First-principles data

| Formula | Symmetry | System | Method | Total spin-up minus spin-down population of the Al atoms [electrons] | Total spin-up minus spin-down population of the O atoms [electrons] | Total spin-up minus spin-down population of the Si atoms [electrons] | Total spin-up minus spin-down population of the Zn atoms [electrons] |
|---|---|---|---|---|---|---|---|
| α-Al2O3 | R-3c | Si at the Al position paired with Zn at the Al position, q = +1, S = 1/2, approximately C1 symmetry | DD-PBE0 on HSE06 geometries | -0.02 | 0.88 | 0.00 | 0.13 |